Simulation summary

r²SCAN ΔSCF on r²SCAN+rVV10 geometries predicts that a C atom (in a molecule with no bond to the surface; bonded to H and 2 C; one of 5 alike) of intact adsorbed aniline on TMS-functionalized α-cristobalite SiO<sub>2</sub>(101) with 2.4 O-TMS and 2.4 OH per nm² (adsorbate coverage of 0.61 per nm²) (remark: its lab check passed, but had no case like this; one of several forms of this termination) has a core-level C 1s binding energy (from the vacuum level of the adsorbate-free surface, calibrated to one measured line) of 289.11 eV.
RPBE ΔSCF on r²SCAN+rVV10 geometries gives a C atom (bonded to 2 H and 2 C; one of 2 alike) of intact adsorbed 3-hexyne on 0.25 ML O(hcp)/Ru(0001)-(2×2) (adsorbate coverage of 0.99 per nm²) (remark: its lab check passed, but had no case like this) a core-level C 1s binding energy (from the Fermi level, calibrated to one measured line) of 284.67 eV.
PBEsol ΔSCF on r²SCAN+rVV10 geometries predicts that a C atom (bonded to N and 3 C) of gaseous (tert-butylimido)tris(ethylmethylamido)tantalum (Ta(NtBu)(NEtMe)3) (isolated molecule) (remark: its lab check passed, but lacked some of these elements) has a core-level C 1s binding energy (from the vacuum level, calibrated to one measured line) of 290.90 eV and a core-level C 1s binding-energy shift (relative to C bonded to 4 H in gaseous CH4) of 0.06 eV.
r²SCAN ΔSCF on r²SCAN+rVV10 geometries gives a C atom (in C3H9Si; bonded to 3 H and Si; one of 3 alike) of reacted SiMe3(NHSiMe3) (split into C3H9Si (on O) and C3H10NSi (on Zr)) on ZrO<sub>2</sub>(-111) (monoclinic, clean surface) (adsorbate coverage of 0.75 per nm²) (remark: its lab check passed, but had no case like this; other products may be lower) a core-level C 1s binding energy (from the vacuum level of the adsorbate-free surface, calibrated to one measured line) of 289.34 eV.
HSE06 ΔSCF on r²SCAN+rVV10 geometries predicts that a C atom (bonded to H and 2 C) of intact adsorbed hexafluoroacetylacetone (enol) on hydroxylated monoclinic HfO2(-111), with 2.3 terminal OH and 2.3 bridging OH per nm² (coverage 0.76 per nm²) (remark: its lab check passed, but had no case like this; at best metastable, as a reacted form is lower; a bond of the surface opens) has a core-level C 1s binding energy (from the vacuum level of the adsorbate-free surface, calibrated to one measured line) of 289.72 eV.
HSE06 ΔSCF on r²SCAN+rVV10 geometries gives a C atom (bonded to 3 H and Si; one of 3 alike) of intact adsorbed SiMe3(NMe2) on clean Si(100)-p(2×2) surface with asymmetric dimers (adsorbate coverage of 0.85 per nm²) (remark: its lab check passed, but had no case like this) a core-level C 1s binding energy (from the vacuum level of the adsorbate-free surface, calibrated to one measured line) of 289.68 eV.
RPBE ΔSCF on r²SCAN+rVV10 geometries predicts that a C atom (in C3H9Si; bonded to 3 H and Si, and to Ti of the surface) of reacted SiMe3Cl (split into C3H9Si (on N and Ti) and Cl (on Ti)) on bare TiN(100) surface (adsorbate coverage of 0.86 per nm²) (remark: its lab check passed, but had no case like this; other products may be lower) has a core-level C 1s binding energy (from the Fermi level, calibrated to one measured line) of 285.05 eV.
PBEsol ΔSCF on r²SCAN+rVV10 geometries gives a C atom (bonded to H and 2 C, and to Ir of the surface; C-C 1.50 to 1.52 Å, C-surface Ir 2.10 Å; one of 2 alike) of intact adsorbed RuCp2 on bare Ir(111) (coverage 0.98 per nm²) (remark: its lab check passed, but had no case like this; partly dissociated, with a bond stretched by over 18%; at best metastable, as a reacted form is lower) a core-level C 1s binding energy (from the Fermi level, calibrated to one measured line) of 283.75 eV.